amorphous SiO2 with 4.1 Si-CH3 per nm², etch step (*O)3Si(CH3) + H2O(g) → (*O)2Si(CH3)(OH) + *OH (H2O breaking the Si-O back bond), at the Si that starts bonded to O at 1.62, O at 1.64, O at 1.67 and C at 1.85 Å, whose 1.62 Å bond breaks, 1.45 nm² cell / r2SCAN+rVV10 (remark: may include the release of crowding strain; one patch of a glass that a learned potential made; one site of one small amorphous model) / length of the new silicon–oxygen bond in the reaction product 1.63 Å / length of the new oxygen–hydrogen bond in the reaction product 0.97 Å
bare Ru(0001), F atom (bonded to 3 Ru of the surface; one of 3 alike) of the adsorbed product of the step WF4* → WF3* + F* (earlier: WF6 dissociates at its bond to F, then the fragment gives F to the face), coverage 0.99 per nm² / PBEsol ΔSCF on r2SCAN+rVV10 geometries (remark: its lab check passed, but had no case like this; the product may have lower forms) / F 1s binding energy (referenced to the Fermi level, calibrated to one measured line) 683.31 eV
aluminum nitride (AlN), point defect C$_{N}$, charge +1, spin 1, about C1 symmetry, nucleus: Al with 3 N at 1.85 Å and 1 C at 2.15 Å, 2.15 Å from the atom with the most spin / HSE06 hybrid DFT (remark: the isotropic part lacks core polarization) / isotropic hyperfine parameter a for ²⁷Al -12.2 MHz / b(²⁷Al) = (A$_∥$ − A$_{iso}$)/2 7.61 MHz
low-density amorphous InGaZnO$_4$ (5.24 g/cm³), Zn atom (with a share of the trapped electrons; neighbours O at 1.95, 1.97 and 1.99 Å; nearest metal Ga at 2.44 Å; 1.52 Å from the defect) at an O vacancy (charge 0; the missing O was bonded to 2 Ga and 1 Zn; nearest metals Zn at 1.5 Å, Ga at 1.5 Å, Ga at 2.6 Å, In at 3.3 Å and In at 3.8 Å) / r2SCAN ΔSCF (remark: not checked against measurements; a learned potential made the glass; includes a lasting rearrangement of the glass) / core-electron binding energy shift ΔCEBE of Zn 2p from the Zn mean in the defect-free film -0.48 eV
pristine TiN(100) after an uptake of 11.2 F atoms nm⁻², recoil ejection of F from the surface, 6.43 eV F recoil perpendicular to and away from the surface, outermost site, 1 F–Ti surface bond, cell area 0.71 nm², 0 K, one run / r2SCAN molecular dynamics / largest force drawing F back toward the surface 4.24 eV/Å / fluorine height increase Δh at peak force 0.45 Å / outgoing angle θ$_{out}$ measured from the normal as the F gets clear of the surface 0 degrees / in-plane E$_k$ of the F recoil as it escapes the surface 0.00 eV / total kinetic energy of the slab atoms at the moment the F comes clear 0.13 eV / largest displacement of any substrate atom when the fluorine atom breaks free of the surface 0.23 Å
copper (Cu) (Fm$\bar{3}$m), kink in the {100}-microfaceted close-packed step (A step) on the (111) surface, no reconstruction, (9 7 13) vicinal surface with 8.5 Å wide terraces and a kink-kink distance of 6.3 Å, average for 10-fold coordinated Cu atoms (neighbors within 3.03 Å) / DFT (PBEsol) / atomic shift from the bulk-truncated position perpendicular to the vicinal plane (positive toward the vacuum) 0.05 Å / average bond length change relative to bulk -0.1 % / ε$_d$ − E$_F$ (occupied states only) -2.67 eV
β-silicon nitride, point defect As$_{N}$, on N bonded to 3 Si at 1.73 Å on average, magnetization 0 μB per cell at charge +2 and 1 μB per cell at charge +1 / HSE06 hybrid DFT (remark: one charge is never the lowest (negative U)) / configuration-coordinate difference ΔQ between the q = +2 and q = +1 equilibrium geometries 4.29 amu^½ Å / largest single-atom relaxation between charge states +2 and +1 0.45 Å
the gas-phase dissociative ionization e⁻ + InMe2(hfac) → InMe(hfac)⁺ + CH3 + 2 e⁻, hfac: hexafluoroacetylacetonato / PBE0-D3(BJ)//ωB97X-D3(BJ) (remark: not checked against measurements) / E$_{th}$ (thermochemical, 0 K) 9.39 eV